| compound | symmetry | system | theory | remark | result | lab value |
|---|---|---|---|---|---|---|
| orthorhombic Sn<sub>3</sub>TiO<sub>8</sub> | Immm, No. 71 | (001) biaxial strain, ε = -2% | HSE06 hybrid DFT | - | a 6.151 Å; b 6.527 Å; c 6.728 Å; ρ<sub>calc</sub> 6.541 g/cc; mean nearest-neighbour distance 1.968 Å; shortest Ti nearest-neighbour distance 1.949 Å | - |
| tetragonal Ta<sub>2</sub>PbO<sub>6</sub> | P4/mmm, No. 123 | - | r2SCAN meta-GGA | doubtful | orientationally averaged effective hole mass (harmonic average) 1.037 m0 | - |
| tetragonal ordered GeS<sub>0.25</sub>Se<sub>0.75</sub> | P4/mmm, No. 123 | - | PET-OMAD-S (machine-learned potential) | - | E<sub>f</sub> -0.24 eV/atom | - |
| AlB2-type VB2 | P6/mmm | -0.8% biaxial strain in the (0001) plane | r2SCAN meta-GGA | - | a 2.963 Å; c 3.030 Å; ρ<sub>calc</sub> 5.230 g/cc; mean nearest-neighbour distance 1.902 Å; shortest B nearest-neighbour distance 1.711 Å; largest B–ligand distance in the first coordination shell 1.711 Å | unstrained VB2 (P6/mmm): a = 2.998 Å, density 5.05 g/cm³ |
| tetragonal Zn<sub>2</sub>PdAgTi<sub>8</sub> | I4/mmm, No. 139 | - | HSE06 hybrid DFT | - | D(E) averaged from about 0.4 eV below to about 0.4 eV above E<sub>F</sub> 0.430 states/eV per atom | - |
| hexagonal Bi<sub>2</sub>VZr<sub>3</sub>Sc<sub>3</sub> | P-62m, No. 189 | - | PET-OMat-S (machine-learned potential) | - | elastic constant C<sub>44</sub> 53.56 GPa; Poisson's ratio ν<sub>H</sub> in the Hill approximation 0.273; longitudinal wave speed c<sub>L</sub> in a polycrystal 4.289 km/s; S-wave velocity of the polycrystalline material 2.395 km/s; Debye temperature Θ<sub>D</sub> from the average sound velocity 279.4 K | - |
| cubic Cu<sub>3</sub>Ta | Fm-3m, No. 225 | - | HSE06 hybrid DFT | - | E<sub>f</sub> 0.18 eV/atom | - |
| tetragonal Ir<sub>9</sub>TaV<sub>2</sub> | P4/mmm, No. 123 | - | HSE06 hybrid DFT | - | computed electronic band gap 0.00 eV | - |